Calculated properties

Sb6S4Se2Te3 (space group Cm), sheet, 2 layers; r2SCAN+rVV10 (remark: doubtful); EA: 4.4 eV
(101) Rb2TeBr4I2 surface (space group I4/m, no. 87), 6.4 Å slab; DFT-PBEsol; EA: 4.0 eV
barium vanadium sulfide (BaVS3), slab cut parallel to the (110) plane, approximately 11 Å thick, with O on the outermost S sites; DFT-HSE06 (remark: doubtful); EA: 3.2 eV
magnesium silver phosphide (MgAgP) (space group F-43m, no. 216), (110) face, 6.4 Å slab; HSE12s; EA: 4.0 eV
(11-20) CaCsSbCl6 surface (space group P312, no. 149), 3.5 Å slab; BLYP; EA: 3.9 eV
sodium indium gallium selenide (Na2InGaSe4) (space group I-4, no. 82), (100) face, 16.8 Å slab; PBEsol+D3(BJ); EA: 4.1 eV
(110) Sn2Pb3SeTe4 surface (space group I4/mmm, no. 139), 9.5 Å slab; r2SCAN+rVV10; EA: 3.8 eV
(100) stannite CdAg2GeSe4 surface, 14.7 Å slab; HISS+SOC; EA: 5.1 eV
KRhTe2 (space group P-3m1), (10-10) surface, 17.7 Å film; TM; EA: 3.6 eV
(010) Ag2Cr2SbS6 surface (space group C2/m, no. 12), 16.1 Å slab; DFT-HSE06; EA: 4.3 eV
niobium oxide (NbO2) (space group P2_1/c, no. 14), (001) face, 5.1 Å slab; DFT-PBEsol; EA: 4.2 eV
aluminum molybdenum oxide (Al2MoO6) (space group P4_2/mnm, no. 136), (100) face, 6.7 Å slab; MS1; EA: 6.3 eV
(100) Ag5F4Br surface (space group I4/m, no. 87), 11.7 Å slab; WC; EA: 5.2 eV
NaLiTe (space group P4/nmm), (100) surface, 11.2 Å film; DFT-HSE06; EA: 2.5 eV
Zr3S2Se4 (space group C2/m), sheet, 2 layers; rVV10; EA: 5.3 eV
lead selenide (PbSe2) (space group Pa-3, no. 205), (110) face, 5.1 Å slab; DFT-r2SCAN; EA: 3.5 eV
GaBNP, neutral N vacancy in a sheet, 32-atom cell; HISS (remark: doubtful); EA: 3.5 eV
(0001) AcAt3 surface (space group P6_3/m, no. 176), 4.9 Å slab; DFT-HSE06; EA: 3.0 eV
(100) stannite HgCu2GeTe4 surface (space group I-42m, no. 121), 6.1 Å slab; DFT (LDA); EA: 4.5 eV
MoWS2Te2, two-dimensional crystal; DFT-r2SCAN (remark: doubtful); EA: 3.3 eV
barium zirconium tungsten nitride (BaZrWN4) (space group P2_1/m, no. 11), (110) face, 8.0 Å slab; DFT-HSE06 (remark: doubtful: the cells may differ in a second way, such as a distortion that only some of them made, so their differences needn't come from the stated change); EA: 1.4 eV
(010) σ-Ni2P2O7 surface, 14.7 Å slab; BEEF-vdW (remark: not the ground state); EA: 6.3 eV
CdHgTe2 (space group I-42d), (110) surface, 13.8 Å film; EV93; EA: 3.8 eV
P2WO8 (space group P-3m1), sheet, 2 layers; DFT-PBEsol; EA: 8.1 eV